Computed values

Formula	Symmetry	Case	Theory	Remark	Enthalpy of formation [eV atom⁻¹]
ZrZn5	Cmmm	-	hybrid DFT (HSE06)	-	-0.18
HfMoB4	P6/mmm	-	DFT (r2SCAN)	-	-0.66
trigonal Ca3Se2Te	P-3m1, trigonal	-	PET-OMAD-S (machine-learned potential)	-	-1.91
tetragonal ZrAgRb2OF5	I4mm, tetragonal	-	DFT (r2SCAN)	-	-3.00
hexagonal zirconium arsenide (ZrAs)	P6_3/mmc, hexagonal	starting from the NiAs-type structure	MS1	-	-1.16
trigonal zirconium ruthenium vanadium nitride (Zr2RuVN4)	P3m1, trigonal	-	hybrid DFT (HSE06)	doubtful: it includes the strain energy of another functional's geometry	-0.76
AuInI4	I-4	-	DFT (r2SCAN)	-	-0.57
tetragonal vanadium germanide (VGe2)	I4/mmm, tetragonal	-	DFT-LDA	-	-0.22
orthorhombic potassium beryllium bromide (KBeBr3)	Cmc2_1, orthorhombic	-	DFT (PBEsol)	-	-1.45
trigonal Be4Hg2S3Se3	P3m1, trigonal	-	SOGGA	-	-0.55
WGaS4	C2/m	-	vdW-DF3-opt2	-	-0.62
orthorhombic hafnium zirconium boride (HfZrB4)	Pmmm, orthorhombic	-	DFT (r2SCAN)	-	-1.07